First-principles data

At the r²SCAN level, GaAs (F-43m) with O on 3.12% of the As sites (6.9×10²⁰ cm⁻³) (periodic array of neutral dopants, at the undoped r2SCAN lattice, no spin-orbit coupling) (remark: not checked against measurements; its carriers are neither clearly free nor bound) shows a shift of the valence band edge on doping (aligned at the host's cores) of -0.079 eV, a spectral weight kept by the valence band edge of 92 % and a share of the valence band edge on O of 1.2 %. At the r2SCAN+rVV10 level, the reaction O-H* + HfCl4 → O-HfCl3* + HCl at a full inhibitor layer of hexanethiol (bound by HexSH + OH* → C6H13S* + H2O; 4.2 per nm²) on amorphous HfO2 with 6.7 OH per nm² (1.19 nm² cell) (remark: not checked against measurements; one patch of a glass that a learned potential made; the separated products may be too high) shows a reaction energy (from the separated reactants to the separated products) of 0.22 eV.